Calculated properties

r2SCAN+rVV10 shifted to the HSE06 gap gives C4H10O6Zn (C2/c) a n(589 nm) nearly ⊥ bc of 1.49, a refractive index for 589 nm light polarised parallel to the b-axis of 1.54 and a n at 589 nm along the indicatrix axis 4° from the crystallographic c axis of 1.59.

DFT-r2SCAN gives SrCaPd4In2 (P-6m2) a L* value of 78, a CIELAB red-green coordinate a* of -2, a CIELAB b* of 7 and a C* of 7.

DFT-HSE06 predicts that LuV2O6 (P-1) has a calculated minimum direct band gap of 2.61 eV.

DFT-r2SCAN gives WFeP (Pnma) a resistivity × MFP, worst axis of 48.6 ×10⁻¹⁶ Ω m².

r2SCAN+rVV10 gives Bi3O4F (C2/m) a calculated minimum direct band gap of 2.51 eV and a calculated band gap with SOC of 2.25 eV.

DFT-r2SCAN gives Pd6In2P (P-62m) a resistivity × MFP, worst axis of 18.4 ×10⁻¹⁶ Ω m².

r2SCAN+rVV10 predicts that C13H13NO2S (P-1) has a formation enthalpy of -0.2 eV per atom.

DFT-r2SCAN gives the 119Sn Mössbauer resonance in Hf6Sn2Si (P-62m) a δ(Sn) relative to CaSnO3 or SnO2 of 1.62 mm/s, a tin quadrupole splitting Δ of -0.83 mm/s, an electric field gradient Vzz at Sn of 10.0 ×10²¹ V/m² and a (Vxx − Vyy)/Vzz at the Sn site of 0.00.

DFT-r2SCAN predicts that monazite-type CaSO4 has an elastic tensor component C44 of 39.2 GPa, an elastic tensor component C55 of 35.6 GPa, an elastic tensor component C66 of 36.3 GPa, an elastic tensor component C15 of 1.4 GPa, an elastic tensor component C25 of -9.6 GPa and an elastic tensor component C35 of -10.9 GPa.

DFT-r2SCAN gives ZrPd14In (P4/mmm) a calculated energy gap of 0.0 eV.

r2SCAN shifted to the HSE06 gap gives Na2UTeO7 (Ama2) a n (E ∥ a, λ = 589 nm) of 1.91, a refractive index for 589 nm light polarised parallel to the b-axis of 1.93 and a refractive index for 589 nm light polarised parallel to the c-axis of 1.92.

DFT-r2SCAN predicts that Nb3Ir2Pt (P4/mmm) has a K0 of 264 GPa.